## AgPb$_{3}$O$_{6}$ [C2/m]
r2SCAN results
volumetric mass density: 7.04 g/cm^3
decomposition energy (negative if stable): 149 meV per atom
energy of cohesion: 3.58 eV per atom
density of states at the Fermi level: 0.11 per eV per atom

## FeCrO$_{4}$ (ferrous chromate) [Cmcm]
r2SCAN results
volumetric mass density: 4.05 g/cm^3
energy of cohesion: 5.02 eV per atom
density of states at the Fermi level: 0.26 per eV per atom

## KFe$_{2}$AsS$_{2}$ [Cmcm]
r2SCAN results
volumetric mass density: 3.40 g/cm^3
decomposition energy (negative if stable): 53 meV per atom
energy of cohesion: 3.85 eV per atom

## Rb$_{2}$Au$_{6}$Pb [P$\bar{3}$m1]
r2SCAN results
volumetric mass density: 11.68 g/cm^3
decomposition energy (negative if stable): 143 meV per atom
energy of cohesion: 2.88 eV per atom
density of states at the Fermi level: 0.20 per eV per atom

## PtTi$_{2}$O$_{6}$ [P$\bar{3}$1m]
r2SCAN+rVV10 results
volumetric mass density: 6.16 g/cm^3
decomposition energy (negative if stable): 212 meV per atom
energy of cohesion: 5.94 eV per atom

## Lu$_{12}$Pd$_{7}$ [Im$\bar{3}$]
r2SCAN results
volumetric mass density: 10.69 g/cm^3
energy of cohesion: 4.87 eV per atom
density of states at the Fermi level: 0.77 per eV per atom

## Cs$_{2}$Sr$_{2}$(O$_{2}$)$_{3}$ [P6$_{3}$/m]
r2SCAN results
volumetric mass density: 3.52 g/cm^3
decomposition energy (negative if stable): 188 meV per atom
energy of cohesion: 3.77 eV per atom

## CoTaTe [P4/nmm]
r2SCAN+rVV10 results
volumetric mass density: 10.26 g/cm^3
energy of cohesion: 5.23 eV per atom
density of states at the Fermi level: 0.736 per eV per atom

## SrMgSi$_{2}$N$_{4}$ [P$\bar{6}$2c]
r2SCAN results
volumetric mass density: 3.42 g/cm^3
energy of cohesion: 5.30 eV per atom

## Cs$_{2}$O (dicesium oxide) [I4$_{1}$/amd]
PBEsol results
volumetric mass density: 4.29 g/cm^3
expt.: Cs2O (R-3m): density 4.65 g/cm³

## LuCu$_{2}$ [Imma]
PBE results
volumetric mass density: 9.76 g/cm^3
decomposition energy (negative if stable): -38 meV per atom
energy of cohesion: 4.01 eV per atom
density of states at the Fermi level: 0.53 per eV per atom

## NaMnAs [P4/nmm]
r2SCAN+rVV10 results
volumetric mass density: 4.20 g/cm^3
decomposition energy (negative if stable): -168 meV per atom
energy of cohesion: 3.22 eV per atom
expt.: density 4.09 g/cm³ (Cu2Sb type, measured density)

## Sr$_{2}$SnS$_{4}$ [Ama2]
r2SCAN results
volumetric mass density: 3.67 g/cm^3
decomposition energy (negative if stable): 16 meV per atom
energy of cohesion: 4.30 eV per atom
expt.: Sr2SnS4 (orthorhombic): density 3.66 g/cm³ (calculated from larger X-ray cell)

## PdBr$_{2}$ (palladous bromide) [P2$_{1}$/c]
r2SCAN+rVV10 results
volumetric mass density: 5.83 g/cm^3
decomposition energy (negative if stable): 10 meV per atom
energy of cohesion: 2.86 eV per atom
expt.: PdBr2 (monoclinic, P21/c): density 5.173 g/cm³ (289 K)

## Fe5Co8Ga3 [Pm-3m]
r2SCAN results
volumetric mass density: 8.73 g/cm^3
decomposition energy (negative if stable): 3 meV per atom
energy of cohesion: 4.60 eV per atom
density of states at the Fermi level: 0.18 per eV per atom

## IrF$_{7}$ (iridium(VII) fluoride) [Aea2]
r2SCAN results
volumetric mass density: 4.57 g/cm^3
decomposition energy (negative if stable): 76 meV per atom
energy of cohesion: 3.02 eV per atom

## ScIr2Sb [I4/mmm]
r2SCAN results
volumetric mass density: 13.77 g/cm^3
decomposition energy (negative if stable): 162 meV per atom
energy of cohesion: 5.83 eV per atom
density of states at the Fermi level: 0.20 per eV per atom

## BaCdTe$_{2}$ [I4/mcm]
r2SCAN+rVV10 results
volumetric mass density: 6.33 g/cm^3
decomposition energy (negative if stable): 26 meV per atom
energy of cohesion: 3.44 eV per atom

## Pb$_{2}$La$_{2}$O$_{7}$ [Imma]
r2SCAN results
volumetric mass density: 8.00 g/cm^3
decomposition energy (negative if stable): 64 meV per atom
energy of cohesion: 5.30 eV per atom

## YHgBr$_{3}$ [P$\bar{3}$]
r2SCAN+rVV10 results
volumetric mass density: 5.14 g/cm^3
decomposition energy (negative if stable): 53 meV per atom
energy of cohesion: 3.56 eV per atom

## Ca$_{2}$CrOsO$_{6}$ [R$\bar{3}$]
r2SCAN+rVV10 results
volumetric mass density: 6.27 g/cm^3
decomposition energy (negative if stable): 19 meV per atom
energy of cohesion: 5.86 eV per atom

## Cs$_{3}$In$_{6}$Cl [Pm$\bar{3}$m]
r2SCAN results
volumetric mass density: 4.87 g/cm^3
decomposition energy (negative if stable): 88 meV per atom
energy of cohesion: 2.36 eV per atom
density of states at the Fermi level: 0.22 per eV per atom

## AgZnPS4 [I-4]
PBE results
volumetric mass density: 3.70 g/cm^3
decomposition energy (negative if stable): 7 meV per atom
energy of cohesion: 3.13 eV per atom
expt.: AgZnPS4 (orthorhombic, Pna21): density 3.829 g/cm³ (calculated from X-ray cell)

## Cs$_{3}$MnBr$_{5}$ [Cmcm]
r2SCAN results
volumetric mass density: 4.21 g/cm^3
decomposition energy (negative if stable): 57 meV per atom
energy of cohesion: 3.08 eV per atom
expt.: Cs3MnBr5 (Cs3CoCl5 type, I4/mcm): density 3.95 g/cm³ (X-ray density, X-ray powder diffraction)